First-principles data

Q: What does HSE06 on r²SCAN+rVV10 geometries give for a perovskite-type SrTiO₃/LaAlO₃ superlattice with (110) interfaces (alternating layers 3 and 1 cation planes thick, mechanically free) (remark: not checked against measurements)?
A: The energy relative to 0.75 perovskite SrTiO3 + 0.25 perovskite LaAlO3 is 41.7 meV per formula unit.

Q: What does r²SCAN+rVV10 give for perovskite SrTiO3 with 2 La for Sr and 2 Al for Ti in 8 formula units (one quasi-random cell, stress-free) (remark: not checked against measurements)?
A: The energy relative to 0.75 perovskite SrTiO3 + 0.25 perovskite LaAlO3 is 40.6 meV per formula unit.